First-principles data

crystal  case  method  remark  electronic reaction energy [eV]  reaction free energy with each gas at 1 bar (200 °C) [eV]  reaction free energy with each gas at 1 bar (300 °C) [eV]  reaction free energy with each gas at 1 bar (400 °C) [eV]
reaction Ir(C2H4)2(acac)(g) + 43/2 O3(g) → Ir(s) + 7 CO2(g) + 2 CO(g) + 43/2 O2(g) + 15/2 H2O(g)  acac: acetylacetonate  RPBE//rev-vdW-DF2  this method missed its lab check, putting depositions too far uphill  -74.68  -85.29  -87.54  -89.74